compound; case; theory; remark; result
the aqueous cleavage of the Si-H bond of SiH(SiH3)2-H (a cluster model of silicon) by F⁻; no further explicit waters, etchant at 1 mol/L, associative path; ωB97M-V/SMD//B3LYP-D4; "this method missed its lab check; with so few waters the separated reactants lie too high, so the etchant seems too reactive"; "Gibbs free energy of the intermediate (adduct) relative to the separated reactants at 25 °C -26.7 kJ mol⁻¹; Gibbs energy ΔG of the post-reactive complex relative to the reactants at infinite separation (25 °C) 62.2 kJ mol⁻¹"
cleavage of the Y–O bond by HCl in water for the YF2(H2O)-OY(OH)2(H2O) cluster model of Y2O3; 3 additional explicit water molecules, 1 M preassociated etchant, incoming ligand binds to the metal first; ωB97M-V/SMD//B3LYP-D4; "this method missed its lab check; includes the metal's uptake of water; the metal may hold too few waters; forms with a further bridge, which can be much lower, were left out"; "Gibbs free energy of the intermediate (bond intact, new non-water ligand on the metal) relative to the separated reactants at 25 °C -158.1 kJ mol⁻¹; Gibbs energy ΔG of the post-reactive complex relative to the reactants at infinite separation (25 °C) -114.3 kJ mol⁻¹"
aqueous cleavage of the Si-F bond of Si(OSiH3)3-F (a cluster model of fluorinated SiO2) by H3PO4; 3 additional explicit H₂O, etchant at 1 mol L⁻¹, associative reaction path; ωB97M-V/C-PCM//B3LYP-D4; this method missed its lab check; Gibbs free energy of the intermediate (adduct) relative to the separated reactants at 25 °C 35.2 kJ mol⁻¹
the aqueous cleavage of the Ga-O bond of Ga(OH)2(H2O)-OGa(OH)2(H2O) (a cluster model of Ga2O3) by NH3; 3 further explicit waters, etchant at 1 mol/L, a path on which the metal first binds the new group; ωB97M-V/C-PCM//B3LYP-D4; "this method missed its lab check; includes the metal's uptake of water; the metal may hold too few waters; forms with a further bridge, which can be much lower, were left out"; "Gibbs free energy of the intermediate (bond intact, new non-water ligand on the metal) relative to the separated reactants at 25 °C -33.4 kJ mol⁻¹; Gibbs free energy of TS2 (Ga–O bond cleavage) relative to the separated reactants at 25 °C -10.6 kJ mol⁻¹"
wet-etch step in which aqueous HF2⁻ breaks the Si-O bond of the SiO2 cluster model Si(OH)3-OSiH3; 4 additional explicit H₂O, etchant at 1 mol L⁻¹, associative reaction path; ωB97M-V/C-PCM//B3LYP-D4; this method missed its lab check; Gibbs free energy of the intermediate (adduct) relative to the separated reactants at 25 °C 23.9 kJ mol⁻¹
aqueous cleavage of the Sn-O bond of Sn(CH3)(OH)2-OSn(OH)2CH3 (a cluster model of a tin-oxo resist) by HF with H3O⁺; 3 additional explicit water molecules, 1 M preassociated etchant, incoming ligand binds to the metal first; PBE0-D3(BJ)/SMD//B3LYP-D4; "this method missed its lab check; includes the metal's uptake of water; the metal may hold too few waters; forms with a further bridge, which can be much lower, were left out"; "Gibbs free energy of the intermediate (bond intact, new non-water ligand on the metal) relative to the separated reactants at 25 °C -79.8 kJ mol⁻¹; free energy of the second transition state (Sn–O bond breaking and hydrogen transfer) with respect to the isolated reactants at 25 °C -43.3 kJ mol⁻¹; Gibbs energy ΔG of the post-reactive complex relative to the reactants at infinite separation (25 °C) -66.6 kJ mol⁻¹"
aqueous cleavage of the Si-O bond of SiF-O at a corner of the cube Si8O12, whose other corners bear H (a cluster model of SiO2) by water; +3 explicit H2O, pure H2O, associative; PBE0-D3(BJ)/SMD//B3LYP-D4; this method missed its lab check; "Gibbs free energy of the intermediate (adduct) relative to the separated reactants at 25 °C 51.2 kJ mol⁻¹; Gibbs free energy ΔG at 25 °C of the second transition state, involving cleavage of the Si–O bond and 2 hydrogen transfers, referenced to infinitely separated reactants 67.5 kJ mol⁻¹; Gibbs energy ΔG of the post-reactive complex relative to the reactants at infinite separation (25 °C) 10.3 kJ mol⁻¹"
cleavage of the Ga–O bond by H3PO4 in water for the GaCl2(H2O)-OGa(OH)2(H2O) cluster model of Ga2O3; plus 3 explicit H2O, etchant conc. 1 M, route beginning with attachment of the incoming group to the metal; ωB97M-V/C-PCM//B3LYP-D4; "this method missed its lab check; a structure keeps a stray imaginary mode; includes the metal's uptake of water; the metal may hold too few waters; forms with a further bridge, which can be much lower, were left out"; Gibbs free energy of the intermediate (bond intact, new non-water ligand on the metal) relative to the separated reactants at 25 °C -36.8 kJ mol⁻¹
aqueous cleavage of the Si-O bond of SiH(SiH3)2-OH (a cluster model of silicon) by F⁻; 3 additional explicit H₂O, etchant at 1 mol L⁻¹, associative reaction path; ωB97M-V/SMD//B3LYP-D4; this method missed its lab check; "Gibbs free energy of the intermediate (adduct) relative to the separated reactants at 25 °C 29.2 kJ mol⁻¹; Gibbs energy ΔG of the post-reactive complex relative to the reactants at infinite separation (25 °C) 87.4 kJ mol⁻¹"